hydroxylated monoclinic HfO2 (-111) facet with 2.3 terminal OH and 2.3 μ-OH groups per nm², O atom (in CH3O; bonded to C, and to Hf of the surface; accepting 2 H bonds from O) of reacted SiMe3(OMe) (split into C3H9Si (on O) and CH3O (on Hf)), at a coverage of 0.76/nm² | HSE06 ΔSCF on r2SCAN+rVV10 geometries (remark: its lab check passed, but had no case like this; other products may be lower) | binding energy E_b of the oxygen 1s level with respect to the vacuum level of the surface without adsorbates (calibrated to one measured line): 536.05 eV | O 1s binding energy shift relative to the substrate peak: 0.85 eV
dried a-SiO2 slab with a free OH coverage of 1.4 nm⁻² and strained Si exposed at the surface, O atom (bonded to H and C; donating an H bond to O) of intact adsorbed acetic acid, at a coverage of 0.69/nm² | PBEsol ΔSCF on r2SCAN+rVV10 geometries (remark: its lab check passed, but had no case like this; one small patch, and a learned potential made the glass; the surface is metastable, as it has a lower form; at best metastable, as a reacted form is lower) | binding energy E_b of the oxygen 1s level with respect to the vacuum level of the surface without adsorbates (calibrated to one measured line): 540.27 eV | O 1s binding energy shift relative to the substrate peak: 2.10 eV
clean α-Al2O3(0001) surface, surface O atom (bonded to 3 Al, and to Si of the adsorbate; level with the adsorbate-free surface's top heavy atom) beside reacted trisilylamine (split into H8NSi3 (on Al and O) and H (on Al)), at a coverage of 0.73/nm² | r2SCAN ΔSCF on r2SCAN+rVV10 geometries (remark: its lab check passed, but had no case like this; other products may be lower) | binding energy E_b of the oxygen 1s level with respect to the vacuum level of the surface without adsorbates (calibrated to one measured line): 535.67 eV | O 1s binding energy shift relative to the substrate peak: 0.33 eV | initial-state component of the O 1s binding energy shift with respect to the substrate line: 0.39 eV | ΔBE_final(O 1s) vs. substrate peak: -0.06 eV